DFT results

Ac2Zr2O7 (space group Fd-3m) | r²SCAN | vibrational contribution to the free energy at 50 K 55 meV per atom | vibrational contribution to the free energy at 100 K 53 meV per atom | vibrational contribution to the free energy at 200 K 41 meV per atom | vibrational contribution to the free energy at 298 K 21 meV per atom | vibrational contribution to the free energy at 600 K -78 meV per atom | vibrational contribution to the free energy at 1000 K -267 meV per atom